At the r2SCAN level, the (201) surface of Pb2In2S5 (C2/m) shows a surface formation energy of 0.23 J/m^2.
According to r²SCAN, for the best-conducting or the mean polarisation, Hf3Al4C6 (R-3m) (remark: above a zero of ε1 at 0.84 eV that is too damped to count) has a ħω_p of the lowest plasmon (most conductive polarisation or polarisation average) of 20.74 eV.
According to the bands' velocities (r²SCAN, with PBEsol's spin-orbit correction), BaSrAu3 (Cmcm) has a r2SCAN plasma energy including any spin-orbit correction of 3.38 eV.
At the r²SCAN+U level, Cu7Ni4Ti2VO14 (C2/m) (remark: the magnetic order is undecided) shows a largest atom-resolved magnetic moment of 1.66 μB, a spontaneous magnetization of 0.30 T, a magnitude of the spin polarisation P at the Fermi energy of 100 % and a FM stabilisation energy against the most favourable competing order of 3.2 meV per magnetic atom.
According to r²SCAN+rVV10, Ir3 Os1 P3 Se2 Te3 (R3) has a bulk modulus K of 170 GPa.
At the r²SCAN+U level, Mg3 Ni4 O8 (P1) (remark: the magnetic order is undecided) shows a magnetization M of 0.04 Bohr magnetons per atom.
At the r2SCAN level, Zn2Ga10SiAs2Te13 (P1) shows an enthalpy of formation of -0.40 eV per atom.
According to r2SCAN, N3 Os1 Tc5 (R3m) has a mass per unit volume of 12.01 g/cm^3, a formation energy ΔEcp relative to the most competing phases of 27 meV per atom, a cohesive energy per atom of 6.12 eV per atom and a N(EF) of 0.51 per eV per atom.
At the r²SCANh level, Ge2SeS (R3m) shows an enthalpy of formation of -0.17 eV per atom.
At the r²SCAN+rVV10 level, Ga1 In3 N4(100) (Pmn2_1) shows a surface formation energy of 1.79 J/m^2.
According to r2SCAN, Fe1 Sb2(010) (Pnnm) has a surface formation energy of 0.80 J/m^2.
According to r²SCAN+rVV10, In2 Pd1 Rh1 (P4/mmm) has a magnetization M of 0.00 Bohr magnetons per atom.
At the PBEsol level, B2 Li1 Mg6 (P3m1) shows a magnetization M of 0.00 Bohr magnetons per atom.
According to Boltzmann equation in the hybrid HSE06, Cu1 O2 Pd1 (Pmna) (temperature: 300) (remark: without scattering by spins) has an average lattice thermal conductivity at 300 K (HSE06) of 74.5 W/mK, a lowest principal lattice thermal conductivity (LTC) at 300 K from an HSE06 phonon BTE calculation of 71.62 W/mK and a max/min LTC anisotropy at 300 K (DFT-HSE06 + BTE) of 1.09.
According to strained cells' stresses (r²SCAN), Cu7 Li2 Nb1 Te12 V2 (Cmm2) (temperature: 600, bands: hse06, carriers: holes, doping: 19) has a longitudinal modulus M passed to AMSET of 33 GPa.
At the PBEsol level, Ir2 P1(210) (Fm-3m) shows a surface formation energy of 2.23 J/m^2.